La3TiAl2O9 (P-3m1), +1.5% biaxial strain in the (11-20) plane by DFT-PBEsol => calculated E_g 0.00 eV
orthorhombic AlGaIn2N4 (Amm2), -1% axial strain in the [100] direction by revTPSS => average volume per atom 13.2 Å3/atom
CsAgZnSe2 (Cmme) by MACE-MPA-0 (machine-learned potential) => average volume per atom 30.8 Å3/atom
trigonal TiW2S2Se2Te2 (P3m1) by DFT (LDA) => electronic DOS in a window of about ±0.2 eV centered on the Fermi energy 0.527 states/eV per atom, maximum site-projected spin moment 0.000 Bohr magnetons